| formula | space group | case | expt. | method | result |
|---|---|---|---|---|---|
| MgAl2Nb4O10 | Pnnm | - | - | HSE | calculated band gap 1.87 eV |
| rhombohedral MgTi(BO3)2 | R-3 | temperature: 300, grain: 20 | - | Boltzmann equation in the hybrid HSE06 | mean lattice thermal conductivity at 300 K by the Boltzmann equation in HSE06 11.57 W/(m K); lattice thermal conductivity in its worst direction at 300 K by the Boltzmann equation in HSE06 8.52 W/(m K); ratio of the best direction's lattice thermal conductivity to the worst's at 300 K by the Boltzmann equation in HSE06 1.54; mean width of the phonons, as a share of their frequency, at 300 K by the Boltzmann equation in HSE06 1.10 %; share of the lattice thermal conductivity that is tunnelling between modes at 300 K by the Boltzmann equation in HSE06 3.31 %; mean lattice thermal conductivity in HSE06 at 300 K in grains of 20 nm 5.8 W/(m K) |
| SiS2 | Pna21 | wavelength: 248, thickness: 2000, diameter: 50, bias: 3, gap: HSE06, bands: semilocal | - | HSE06, without spin-orbit coupling | calculated band gap in the photodiode 4.20 eV |
| monoclinic Ba2LaGaO5 | P2_1/c | temperature: 300 | - | Boltzmann equation in PET-MAD, on a structure that the potential relaxed and DFT didn't | mean lattice thermal conductivity at 300 K by the Boltzmann equation in a learned potential 1.29 W/(m K); lattice thermal conductivity in its best direction at 300 K by the Boltzmann equation in a learned potential 1.40 W/(m K); lattice thermal conductivity in its worst direction at 300 K by the Boltzmann equation in a learned potential 1.19 W/(m K); ratio of the best direction's lattice thermal conductivity to the worst's at 300 K by the Boltzmann equation in a learned potential 1.18; mean lattice thermal conductivity with one isotope of each element at 300 K by the Boltzmann equation in a learned potential 1.29 W/(m K); mean width of the phonons, as a share of their frequency, at 300 K by the Boltzmann equation in a learned potential 4.23 % |
| hexagonal titanium(II) chloride | P6_3/mmc | - | TiCl2 (P-3m1): formation enthalpy -513.8 kJ/mol (298 K) | optB86b-vdW | formation energy -1.77 eV/atom |
| trigonal NaSbTeO6 | P321 | - | - | r²SCAN+rVV10 | bulk modulus 120 GPa |
| tetragonal Tl8SeSBr4 | I-4 | - | - | r²SCAN | electronic permittivity by r2SCAN 6.86 |
| BaSrAuSb | P4/nmm | (100) surface | - | r²SCAN | surface energy 0.53 J/m2 |
| trigonal MoTeSe | P-3m1 | - | - | HSE | calculated band gap 0.93 eV |
| trigonal Ga4Ge2As4H5BrCl4 | P3m1 | - | - | r²SCAN with independent particles and HSE06's gap, where absorption reaches 1 per μm | photon energy at which absorption reaches 1 per μm 1.60 eV |
| CuNb3O8 | P-1 | temperature: 300 | - | Boltzmann equation in r²SCAN | mean lattice thermal conductivity at 300 K by the Boltzmann equation in r2SCAN 5.70 W/(m K); lattice thermal conductivity in r2SCAN at 300 K in the worst direction 2.63 W/(m K); ratio of the lattice thermal conductivity in r2SCAN at 300 K in the best direction to that in the worst 3; share of the lattice thermal conductivity that is tunnelling between modes at 300 K by the Boltzmann equation in r2SCAN 10.30 % |
| monoclinic MnFeCoAl2B2 | P2/m | - | - | r²SCAN | largest atomic moment 1.83 μB; magnetisation 0.00 T; size of the spin polarisation at Fermi level 0.00 %; lead of parallel spins over the best other order -40 meV per magnetic atom |